According to DFT (PBEsol), TiNiCo2 (space group P4/mmm) (on the lattice of TiRhCo2) has a magnetic moment of 0.44 μB/atom.

At the MACE-MPA-0 (machine-learned potential) level, CoAg4Cu3 (space group P3m1) (-1.5% biaxial strain in the (10-10) plane) shows a volume of 14.9 Å³/atom.

At the optPBE-vdW level, In2S2Te (space group R3m) shows a density of states within about 0.2 eV of the Fermi level of 0.287 states/eV per atom.

According to DFT-LDA, SiH8 (space group I-4m2) (at 0.5 GPa) has a volume of 7.7 Å³/atom.

According to DFT-LDA, Mn2FeIr2CoGa2 (space group P-4m2) has a density of states within about 0.2 eV of the Fermi level of 0.770 states/eV per atom, a spin polarisation near the Fermi level of 90.76 % and a largest spin moment on one atom of 2.707 μB.

At the HSE06 hybrid DFT level, Mo4AuGeC2 (space group P-6m2) (-0.8% uniaxial strain along [11-20]) shows a volume of 13.4 Å³/atom.

According to DFT (PBEsol), Fe3Ni (space group P2/m) has a volume of 11.0 Å³/atom.

According to DFT-LDA, YTaNi2Sn2 (space group R3m) (remark: doubtful: it includes the strain energy of another functional's geometry) has a formation energy of -0.56 eV/atom.

According to DFT (PBEsol), CoPd4 (space group I4/m) (spins ferromagnetic) has a density of states within about 0.4 eV of the Fermi level of 1.334 states/eV per atom, a spin polarisation near the Fermi level of -45.61 % and a largest spin moment on one atom of 2.121 μB.

According to r2SCAN meta-GGA, Zr5Sb4 (space group P63/mcm) (-3% biaxial strain in the (11-20) plane) (remark: doubtful) has an energy relative to the unstrained cell of 25.68 meV/atom.

At the r²SCAN+D3(BJ) level, GaAlTe3 (space group Cmc21) shows a volume of 29.3 Å³/atom.

At the HSE12s level, Hf5Zn4Al (space group P4/mmm) shows a volume of 18.3 Å³/atom.